Computed values

DD-RSH-CAM gives I on Se's site in 2H-MoSe2 (space group P63/mmc) (remark: not converged with the cell's size; this method missed its lab check) a (+/0) CTL above the VBM of 0.90 eV and a (+/0) CTL below the CBM of 0.48 eV.
DFT (PBEsol) gives InAs (space group F-43m) (under a constant hydrostatic tension of 2 GPa, in tension along [100], other stresses relaxed, stress and strain counted from the hydrostatic state) a true stress at 1% tensile strain of 0.48 GPa, a true stress at 2.5% tensile strain of 1.21 GPa, a true stress at 5% tensile strain of 2.53 GPa, a true stress at 7.5% tensile strain of 3.89 GPa, a true stress at 10% tensile strain of 5.25 GPa and a true stress at 12.5% tensile strain of 6.60 GPa.
DFT (PBEsol) predicts that Fe4 cluster adsorbed on monolayer MoTe₂ (lowest total energy among the structures sampled, no cluster-surface reaction) (remark: the same calculation in r2SCAN+rVV10 missed its lab check; rests on an intact structure that is metastable against reacting with the surface; a cluster changed between flat and heaped in this method; the flat form isn't level) has an E_form per atom (vs. bulk metal) of 2.33 eV, an E_bind per atom, free-atom reference (positive = stable) of 3.33 eV and a fragmentation energy into adsorbed clusters of 2 and 2 atoms of 0.35 eV.
DFT (PBEsol) gives a one-layer AlInS₂Se sheet isostructural with α-In₂Se₃, atomic layers S-Al-Se-In-S counted from the bottom (the polar form is the one with its fourfold metal below, in a form with sixfold metals and the middle anion off-centre, on its own relaxed lattice) (remark: not checked against measurements) an energy relative to the polar phase of -111.25 meV per 5-atom cell.
transition-state theory on r²SCAN+rVV10 gives the reaction In-O + H2S → In-SH + H-O of one molecule with one In-O bond in In₂O₃ in the amorphous state (one typical site with d(In–O) = 2.1 Å, CN(attacked In) = 5 O, CN(leaving O) = 4 In, ∠In–O–In = 99°, 106° and 126° to this bond) (remark: not checked against measurements; a learned potential made the glass; other bonds change too; the search is unsure in glasses with a metal; includes a lasting rearrangement of the glass; no tunnelling or back reaction) a base-10 logarithm of the per-bond reaction rate in s⁻¹ under equilibrium with the gas phase (p = 1 bar, T = 400 °C) of -25.2 and a base-10 logarithm of the per-bond reaction rate in s⁻¹ under equilibrium with the gas phase (p = 1 bar, T = 900 °C) of -12.5.
B3LYP-D4/C-PCM predicts that the fourth transition state in the aqueous oxidation of the Cd-Se bond of Cd(OH)(H2O)2-SeH (a cluster model of CdSe) by Br2 (3 further explicit waters, etchant at 1 mol/L, multistep oxidation; at this point: Cd-Br forms) has a cadmium–selenium separation along the bond to the leaving group of 2.734 angstrom, an imaginary-mode frequency ν_i (magnitude) of 33 1/cm, a bond-forming Cd–Br distance of 3.252 angstrom and a ∠(forming bond, bond to LG) of 54 °.
G0W0@ωB97X-D3(BJ)//ωB97X-D3(BJ) predicts that gaseous Rh(CO)4 (name: tetracarbonylrhodium) (remark: not checked against measurements) has an ionization energy of occupied level 13, counted from the highest, degenerate levels grouped of 19.5 eV, an ionization energy of occupied level 14, counted from the highest, degenerate levels grouped of 19.7 eV and an ionization energy of occupied level 15, counted from the highest, degenerate levels grouped of 35.2 eV.
BEEF-vdW on rescaled rev-vdW-DF2 geometries predicts that F out-diffusion at the stepped Mo(321) surface (least tightly bound of 6 adsorbed F per cell (10.8 per nm²), returning to its most stable surface site from its most stable site up to 2.15 Å below, with the others kept on the surface) (remark: not checked against measurements; a lower route may have been missed) has an overall activation energy (no ZPE) of 0.29 eV.